Computed values

Ca2RhAgN [P4/mmm]; hybrid DFT (HSE06); C33 327.1 GPa; C44 31.79 GPa; νH 0.268; vL (polycrystal) 5.090 km/s; speed of sound (shear waves, polycrystal) 2.867 km/s; Debye temperature derived from elastic moduli 353.4 K
tetragonal Ge1 Hf4 Sn1 [#124]; DFT (PBEsol); C33 244.4 GPa; C44 98.66 GPa; νH 0.248; vL (polycrystal) 4.383 km/s; speed of sound (shear waves, polycrystal) 2.537 km/s; Debye temperature derived from elastic moduli 307.9 K
hexagonal Sc2 Se1 Te1 [#194]; DFT (PBEsol); C33 134.7 GPa; C44 73.62 GPa; νH 0.271; vL (polycrystal) 4.998 km/s; speed of sound (shear waves, polycrystal) 2.801 km/s; Debye temperature derived from elastic moduli 332.8 K
Ti3TaIn2 [P4/mmm]; DFT (PBEsol); C33 149.8 GPa; C44 91.15 GPa; νH 0.303; vL (polycrystal) 4.739 km/s; speed of sound (shear waves, polycrystal) 2.519 km/s; Debye temperature derived from elastic moduli 319.4 K
tetragonal Ge1 Sc2 [#129]; DFT (PBEsol); C33 209.2 GPa; C44 54.77 GPa; νH 0.234; vL (polycrystal) 5.872 km/s; speed of sound (shear waves, polycrystal) 3.462 km/s; Debye temperature derived from elastic moduli 420.8 K
trigonal Hf4 S3 Se4 Te1 [#156]; rVV10; C33 42.56 GPa; C44 10.41 GPa; νH 0.240
trigonal As2 Ga1 In2 Sb1 [#164]; DFT (PBEsol); C33 92.41 GPa; C44 38.81 GPa; νH 0.334; vL (polycrystal) 3.806 km/s; speed of sound (shear waves, polycrystal) 1.900 km/s; Debye temperature derived from elastic moduli 223.8 K
HfNb2VN4 [P3m1]; DFT (PBEsol); C33 649.8 GPa; C44 154.9 GPa; νH 0.257; vL (polycrystal) 7.659 km/s; speed of sound (shear waves, polycrystal) 4.380 km/s; Debye temperature derived from elastic moduli 668.7 K
tetragonal Al4 Rh5 Zr1 [#123]; DFT (PBEsol); C33 345.6 GPa; C44 99.25 GPa; νH 0.289; vL (polycrystal) 6.313 km/s; speed of sound (shear waves, polycrystal) 3.439 km/s; Debye temperature derived from elastic moduli 474.9 K
rhombohedral In2 P2 Sr1 [#166]; DFT (PBEsol); C33 103.0 GPa; C44 32.98 GPa; νH 0.240; vL (polycrystal) 4.587 km/s; speed of sound (shear waves, polycrystal) 2.682 km/s; Debye temperature derived from elastic moduli 299.9 K
Ca5ZnIn4 [P4/mmm]; DFT (PBEsol); C33 44.79 GPa; C44 38.76 GPa; νH 0.290; vL (polycrystal) 3.731 km/s; speed of sound (shear waves, polycrystal) 2.030 km/s; Debye temperature derived from elastic moduli 225.8 K
tetragonal Cu4 Pd5 W1 [#123]; DFT (PBEsol); C33 214.8 GPa; C44 123.5 GPa; νH 0.345; vL (polycrystal) 4.932 km/s; speed of sound (shear waves, polycrystal) 2.400 km/s; Debye temperature derived from elastic moduli 338.3 K
rhombohedral sodium hexachloropalladate(IV) (Na₂PdCl₆) [#148]; rVV10; C33 26.16 GPa; C44 10.63 GPa; νH 0.303
tetragonal Ba2 Ga1 Ir1 N1 [#123]; DFT (PBEsol); C33 324.4 GPa; C44 22.91 GPa; νH 0.345
tetragonal Pt1 Rh3 [#139]; DFT (PBEsol) (remark: doubtful: it relaxed to a cell whose proportions differ from the given one's by over 8%); C33 452.5 GPa; C44 188.6 GPa; νH 0.274; vL (polycrystal) 5.784 km/s; speed of sound (shear waves, polycrystal) 3.228 km/s; Debye temperature derived from elastic moduli 445.4 K
Ag4Sn2Se5 [R-3m]; DFT (PBEsol); C33 91.11 GPa; C44 9.69 GPa; νH 0.413; vL (polycrystal) 3.354 km/s; speed of sound (shear waves, polycrystal) 1.294 km/s; Debye temperature derived from elastic moduli 150.7 K
tetragonal As2 La1 Ni1 Ru1 [#129]; DFT (PBEsol); C33 218.7 GPa; C44 81.86 GPa; νH 0.293; vL (polycrystal) 5.233 km/s; speed of sound (shear waves, polycrystal) 2.830 km/s; Debye temperature derived from elastic moduli 364.6 K
tetragonal Ag2 V3 [#139]; DFT (PBEsol); C33 162.7 GPa; C44 62.98 GPa; νH 0.352; vL (polycrystal) 5.104 km/s; speed of sound (shear waves, polycrystal) 2.439 km/s; Debye temperature derived from elastic moduli 334.9 K
Sc2InN [P63/mmc]; DFT (PBEsol); C33 209.2 GPa; C44 63.00 GPa; νH 0.231; vL (polycrystal) 6.110 km/s; speed of sound (shear waves, polycrystal) 3.616 km/s; Debye temperature derived from elastic moduli 466.3 K
rhombohedral Ga6 Hf1 Pt1 [#166]; DFT (PBEsol); C33 108.0 GPa; C44 30.41 GPa; νH 0.299
AgCuZnGeTe4 [I-4]; DFT (PBEsol); C33 67.89 GPa; C44 27.29 GPa; νH 0.336
hexagonal Bi1 Sb1 Sc2 [#194]; hybrid DFT (HSE06); C33 114.9 GPa; C44 56.48 GPa; νH 0.252
tetragonal Ag1 Al4 In1 Se8 [#111]; DFT (r2SCAN); C33 44.49 GPa; C44 17.20 GPa; ΔH_mix relative to AgIn₅Se₈ (P-42m) and AgAl₅Se₈ (P-42m) 1.934 meV per atom; νH 0.294; vL (polycrystal) 3.748 km/s; speed of sound (shear waves, polycrystal) 2.024 km/s
tetragonal Rh4 Sc1 [#87]; DFT (PBEsol); C33 318.5 GPa; C44 141.4 GPa; νH 0.286; vL (polycrystal) 5.863 km/s; speed of sound (shear waves, polycrystal) 3.208 km/s; Debye temperature derived from elastic moduli 437.7 K
tetragonal Ca1 La4 Te5 [#139]; DFT (PBEsol); C33 141.3 GPa; C44 10.60 GPa; νH 0.304; vL (polycrystal) 3.803 km/s; speed of sound (shear waves, polycrystal) 2.016 km/s; Debye temperature derived from elastic moduli 210.6 K
tetragonal Cu5 Ta1 [#123]; DFT (PBEsol); C33 189.9 GPa; C44 113.6 GPa; νH 0.358; vL (polycrystal) 4.706 km/s; speed of sound (shear waves, polycrystal) 2.212 km/s; Debye temperature derived from elastic moduli 320.0 K
rhombohedral Ca1 Co1 Ga4 Ni2 [#166]; DFT (PBEsol); C33 111.7 GPa; C44 41.37 GPa; νH 0.301; vL (polycrystal) 4.668 km/s; speed of sound (shear waves, polycrystal) 2.490 km/s; Debye temperature derived from elastic moduli 333.3 K
Cs4BeP2 [R-3m]; DFT (r2SCAN); C33 34.52 GPa; C44 4.94 GPa; νH 0.306; vL (polycrystal) 2.631 km/s; speed of sound (shear waves, polycrystal) 1.392 km/s; Debye temperature derived from elastic moduli 134.5 K
hexagonal In1 N2 Sc3 [#194]; DFT (PBEsol); C33 251.1 GPa; C44 80.22 GPa; νH 0.212
tetragonal Au1 Pd1 Si2 Sr1 [#119]; DFT (PBEsol); C33 173.0 GPa; C44 57.16 GPa; νH 0.303; vL (polycrystal) 4.583 km/s; speed of sound (shear waves, polycrystal) 2.436 km/s; Debye temperature derived from elastic moduli 305.5 K
tetragonal Cu1 Ti1 W1 [#129]; DFT (PBEsol); C33 320.4 GPa; C44 88.58 GPa; νH 0.296; vL (polycrystal) 5.319 km/s; speed of sound (shear waves, polycrystal) 2.862 km/s; Debye temperature derived from elastic moduli 391.8 K
hexagonal As3 Ca2 Pd6 [#189]; DFT (PBEsol); C33 175.5 GPa; C44 36.18 GPa; νH 0.355; vL (polycrystal) 4.505 km/s; speed of sound (shear waves, polycrystal) 2.134 km/s; Debye temperature derived from elastic moduli 272.7 K